hexagonal BiPSc2 in P6_3/mmc, #194, (11-20) in-plane biaxial strain of +1.5%, no out-of-plane cell relaxation / GGA-PBEsol / density of electronic states g(E) within roughly 0.2 eV on either side of the Fermi level: 0.687 states/eV per atom / strain energy: 5.254 meV per atom / average of the two in-plane principal stresses (tension taken as positive): 2.481 GPa
TiPdAu2 in Pmmn / HSE / density of electronic states g(E) within roughly 0.2 eV on either side of the Fermi level: 0.411 states/eV per atom
orthorhombic BaYZn4 in Immm, #71 / vdW-DF3-opt2 / density of electronic states g(E) within roughly 0.2 eV on either side of the Fermi level: 0.744 states/eV per atom
tetragonal Cu2OSe in I-42d, #122 / LDA / density of electronic states g(E) within roughly 0.2 eV on either side of the Fermi level: 0.864 states/eV per atom
tetragonal Hf2N4RuZr in P4mm, #99 / r²SCAN / density of electronic states g(E) within roughly 0.2 eV on either side of the Fermi level: 0.347 states/eV per atom
orthorhombic AgIrPt2 in Pmmm, #47 / vdW-DF3-opt2 / density of electronic states g(E) within roughly 0.2 eV on either side of the Fermi level: 1.308 states/eV per atom / average Fermi velocity: 2.593 10⁵ m/s
CdSnSe2 in P4/mmm, on the lattice of CdHgSe2 / GGA-PBEsol / density of electronic states g(E) within roughly 0.2 eV on either side of the Fermi level: 0.200 states/eV per atom / average Fermi velocity: 7.523 10⁵ m/s
Ca2Cu in I4/mmm / SCAN (remark: doubtful) / density of electronic states g(E) within roughly 0.2 eV on either side of the Fermi level: 0.856 states/eV per atom
tetragonal AlMnOs in P4/nmm, #129, [100] axis strained uniaxially by -2% / GGA-PBEsol / density of electronic states g(E) within roughly 0.2 eV on either side of the Fermi level: 0.839 states/eV per atom / strain energy: 4.086 meV per atom / applied uniaxial stress (σ > 0 for tension): -1.049 GPa
orthorhombic InSTl in Cmcm, #63 / vdW-DF3-opt1 / density of electronic states g(E) within roughly 0.2 eV on either side of the Fermi level: 0.156 states/eV per atom
hexagonal Cu4Si2Ti3 in P-62m, #189 / r²SCAN / density of electronic states g(E) within roughly 0.2 eV on either side of the Fermi level: 0.433 states/eV per atom
RuPt5 in Cmmm / OFR2 / density of electronic states g(E) within roughly 0.2 eV on either side of the Fermi level: 1.568 states/eV per atom